fluorine-terminated m-HfO$_2$(001) with a bridging F density of 7.6 nm⁻², surface Hf atom (bonded to 4 O and 2 F, and to F of the adsorbate; 0.9 Å below the adsorbate-free surface's top heavy atom) beside intact adsorbed SiF4, coverage 0.95 × 10¹⁴ cm⁻²
functional: HSE06 ΔSCF on r2SCAN+rVV10 geometries
remark: its lab check passed, but had no case like this; one of several forms of this termination; the surface is metastable, as it has a lower form; at best metastable, as a reacted form is lower; less sure for a transition metal in a compound
Hf 4f7/2 chemical shift referenced to the substrate's own Hf 4f7/2 line: 0.42 eV